We ran PET-OMAD-S (machine-learned potential) on tetragonal SrAlPd₂Ga (#119) and found that its formation energy per atom is -0.7 eV per atom.

We ran optB86b-vdW on Ti8Ni2AgPd (I4/mmm) and found that its N(E) within ~0.4 eV of EF is 0.821 states/eV per atom.

We ran SevenNet-0 (machine-learned potential) on cubic La₃SnO (#221) (ε_biax = -0.8% in the (001) plane) and found that its minimum optical phonon frequency ω_min at the Γ point (imaginary modes negative) is 35.84 1/cm.

When cubic Au₂S (#224) is calculated with PBEsol (remark: without LO-TO splitting), the ω_max(Γ) is 409 1/cm.

When tetragonal Nb₄Pt (#87) is calculated with PBEsol, the θD from elastic constants is 340.8 K.

When LiO (P-62m) (+1% uniaxial strain along [1-100]) is calculated with r²SCAN, the strain energy per atom is 0.253 meV atom⁻¹ and the longitudinal stress in uniaxial tension (+) or compression (−) is 1.747 GPa.

When orthorhombic AuF₂ (#64) (-2% [001] uniaxial strain) is calculated with HISS, the theoretical band-gap energy is 0.0 eV.

We ran SevenNet-l3i5 (machine-learned potential) on ZrRh2Cu (Fm-3m) and found that its formation energy per atom is -0.6 eV per atom.

We ran PBEsol on Y3Zr (Pm-3m) and found that its intrinsic resistivity at 300 K is 45 μΩ cm.

When orthorhombic YScN₂ (#59) (ε_biax = +1.5% in the (001) plane) is calculated with r²SCAN, the longest Sc bond length in the first coordination shell is 2.404 Å and the lattice strain Δd/d0 of the (001) planes is -0.672 %.

When monoclinic Ca₄ClF₇ (#6) is calculated with PBEsol, the formation energy per atom is -3.7 eV per atom.

We ran r²SCAN on monoclinic LuScIn₄S₈ (#12) (-3% biaxial strain in (010), no Poisson relaxation) and found that its N(E) within ~0.4 eV of EF is 0.365 states/eV per atom, its strain energy per atom is 19.34 meV atom⁻¹ and its average in-plane normal stress (+ tensile, − compressive) is -4.571 GPa.

We ran r2SCAN+D3(BJ)-ATM on Ti2CGe MAX phase (P63/mmc) and found that its volume is 13 Å³ per atom.

We ran r2SCAN+D3(BJ) on ScBi2AsSe4Te2 (Cm) and found that its formation energy per atom is -0.6 eV per atom.

We ran LDA on trigonal NbSn₂S₂Se₄ (#156) and found that its N(E) within ~0.2 eV of EF is 0.292 states/eV per atom.

We ran PBEsol on monoclinic In₃GaAlP₅ (#8) (4 GPa) and found that its volume is 22 Å³ per atom.